DFT results

* (10-10) Fe6Ge2Si surface (space group #189), 5.6 Å film: HSEsol net magnetic moment μ 1.78 μ_B/atom
* CsRbMgFeH6 (space group P3m1): DD-RSH-CAM calculated bandgap 6.81 eV
* (001) F6KSb surface (space group #225), 9.0 Å film: PBEsol conduction band minimum below the vacuum level 4.32 eV
* MgPd6W (space group #123), Mg_Pd⁰ (next to 2 Mg, 8 Pd and 2 W), 32-atom cell: AM05 electronic DOS in a window of about ±0.4 eV centered on the Fermi energy 0.565 states/eV per atom
* (001) CdPb4S5 surface (space group #87), 11.7 Å film: TM (remark: doubtful: it includes the strain energy of another functional's geometry) E_surf 0.25 J/m^2
* Al2O7Rb2Sb2 (space group #164): HSE06 a 5.693 angstrom, unit-cell edge length c 8.507 angstrom
* Cd5S4Se3Zn2 (space group #160), V_Se⁰ (site 1 of 3), 42-atom cell: HSE06 calculated largest gap near EF 1.455 eV, calculated E_gap (HOMO-LUMO) 1.455 eV
* (100) Cl4CrRb2 surface (space group #139), 9.9 Å film: r²SCAN+rVV10 E_vac − EF 3.28 eV
* AgCu (space group #11): GAM (remark: doubtful: it includes the strain energy of another functional's geometry) ΔHf 0.13 eV per atom
* Ga4In2S3Te3, Bi_Te (next to 3 Ga) in a sheet, 1 in 9: HSE06 (remark: doubtful: it includes the strain energy of another functional's geometry) substitution energy 1.73 eV
* (001) F2O4Pb2Se surface (space group #15), 8.3 Å film: TM (remark: doubtful: it includes the strain energy of another functional's geometry) E_surf 0.38 J/m^2
* Ca2LaNbO6 (space group #146), Hf_Nb, 1 in 4: rev-vdW-DF2 total spin moment ms of the cell 0.999 Bohr magnetons, maximum spin magnetic moment on a single atom 0.134 Bohr magnetons